Simulation summary

Q: What does DFT (r2SCAN) give for Co2CrTi3 (space group Cmmm)?
A: The net spin moment is 0.36 μB/atom.

Task: estimate the hybrid DFT (HSE06) result for Al2CS (space group I-42d).
Answer: net spin moment 0.00 μB/atom